Computed values

crystal  space group  functional  magnetic moment [μB per atom]
ZnFeOF₃  Cc, no. 9  r2SCAN+U  0.00